Calculated properties

## SrCd2O3 (Immm)
HSE results
computed least direct gap: 2.02 eV
computed band gap with spin-orbit coupling: 1.99 eV

## SrCa2Sc6O12 (P-3)
r²SCAN results
computed least direct gap: 3.52 eV